{"formula": "tetragonal Pt4Pd6LiCu", "sg": "I4/mmm", "xc": "GGA-PBEsol", "DOS near EF (about ±0.4 eV) [states/eV per atom]": 1.275}
{"formula": "rhombohedral CdGe2", "sg": "R-3m", "xc": "GGA-PBEsol", "DOS near EF (about ±0.4 eV) [states/eV per atom]": 0.332, "highest phonon frequency at q = 0 for the cell used in the calculation [1/cm]": 215.5}
{"formula": "monoclinic La2GaSi3", "sg": "C2", "xc": "GGA-PBEsol", "DOS near EF (about ±0.4 eV) [states/eV per atom]": 0.422}
{"formula": "NbV3Se10", "sg": "P1", "xc": "GGA-PBEsol", "DOS near EF (about ±0.4 eV) [states/eV per atom]": 0.678, "ΔH_mix relative to Nb2Se5 (C2/c) and V2Se5 (C2/c) [meV per atom]": 3.645}
{"formula": "monoclinic Ca2Fe3CoSi2P2", "sg": "C2", "xc": "r²SCAN", "DOS near EF (about ±0.4 eV) [states/eV per atom]": 0.575, "highest phonon frequency at q = 0 for the cell used in the calculation [1/cm]": 424.4, "ΔH_mix relative to CaCo2SiP (I4mm) and CaFe2SiP (I4mm) [meV per atom]": -15.77}
{"formula": "monoclinic MnCoNi2Te8", "sg": "C2/m", "xc": "r²SCAN+rVV10", "remark": "not the ground state", "DOS near EF (about ±0.4 eV) [states/eV per atom]": 0.441, "spin polarisation near the Fermi level [%]": 12.35, "highest phonon frequency at q = 0 for the cell used in the calculation [1/cm]": 243.5, "maximum local spin moment [μB]": 3.546, "ΔH_mix relative to CoNiTe4 (P2/m) and MnNiTe4 (P2/m) [meV per atom]": 9.070}
{"formula": "orthorhombic InSb", "sg": "Cmcm", "case": "(010) in-plane biaxial strain of +2.4%", "xc": "r²SCAN-L", "DOS near EF (about ±0.4 eV) [states/eV per atom]": 0.430, "strain energy [meV per atom]": 6.384, "mean in-plane stress σ∥ (positive = tensile) [GPa]": 1.319}
{"formula": "orthorhombic HfScRh2Cu2Si4", "sg": "C222", "xc": "AM05", "DOS near EF (about ±0.4 eV) [states/eV per atom]": 0.517, "ΔH_mix relative to ScRhCuSi2 (I-4m2) and HfRhCuSi2 (I-4m2) [meV per atom]": 2.487}
{"formula": "Ti4Cd", "sg": "Fmmm", "xc": "LDA (VWN)", "DOS near EF (about ±0.4 eV) [states/eV per atom]": 1.211}
{"formula": "rhombohedral Al", "sg": "R-3m", "xc": "GGA-PBEsol", "DOS near EF (about ±0.4 eV) [states/eV per atom]": 0.250, "highest phonon frequency at q = 0 for the cell used in the calculation [1/cm]": 420.8}
{"formula": "tetragonal Cu2SiO4", "sg": "I-42d", "xc": "r²SCAN", "DOS near EF (about ±0.4 eV) [states/eV per atom]": 0.379, "spin polarisation near the Fermi level [%]": -81.44, "maximum local spin moment [μB]": 0.698}
{"formula": "orthorhombic TaVIr2O8", "sg": "Immm", "case": "(001) in-plane biaxial strain of +0.5%", "xc": "GGA-PBEsol", "DOS near EF (about ±0.4 eV) [states/eV per atom]": 0.400, "spin polarisation near the Fermi level [%]": 29.82, "maximum local spin moment [μB]": 0.876, "strain energy [meV per atom]": 1.148, "mean in-plane stress σ∥ (positive = tensile) [GPa]": 3.329}
{"formula": "tetragonal Ir4Pt2NiRhAl4", "sg": "I4mm", "xc": "r²SCAN", "DOS near EF (about ±0.4 eV) [states/eV per atom]": 0.802, "ΔH_mix relative to Ir2PtNiAl2 (P4mm) and Ir2PtRhAl2 (P4mm) [meV per atom]": 17.92}
{"formula": "WHfSe3Te", "sg": "P3m1", "xc": "OFR2", "DOS near EF (about ±0.4 eV) [states/eV per atom]": 0.336}
{"formula": "AlB2-type ZrB2", "sg": "P6/mmm", "xc": "LDA+SOC", "DOS near EF (about ±0.4 eV) [states/eV per atom]": 0.109}
{"formula": "rhombohedral CrRu2Pb", "sg": "R-3m", "xc": "WC", "DOS near EF (about ±0.4 eV) [states/eV per atom]": 0.514, "maximum local spin moment [μB]": 2.432}